Simulation summary

W (bcc) sigma-5 (310)[001] symmetric tilt boundary containing Al (one solute atom per 0.79 nm²) was studied in r2SCAN (remark: this method missed its lab check), where its segregation energy at the most stable site, relative to a substitutional site in bulk W (negative = favorable segregation) equals -0.42 eV.
F at the coherent interface of W(001) with TiN(001) (most stable interstitial site that displaces no host atom, one solute atom per 0.80 nm², matched at 1:1 surface cells, rotated by 0°, TiN strained by 5.9% and 5.9%) was studied in r2SCAN (remark: not checked against measurements; an idealized interface, with no sites tried inside the TiN; a lower, rearranged form isn't counted), where its segregation energy relative to a substitutional site in bulk W (negative = favorable segregation) equals -2.11 eV.